We ran PBE+D3(BJ) on In3AlGa2S2Se4 (Cm) and found that its hole mass (harmonic mean over directions) is 0.252 m_e and its energy of mixing from In3Ga3S2Se4 and In3Al3S2Se4 in the Cm structure is 3.968 meV/atom.

When GeTi$_{2}$SnO$_{8}$ (No. 160) is calculated with DFT-PBEsol (remark: doubtful), the hole mass (harmonic mean over directions) is 2.756 m_e.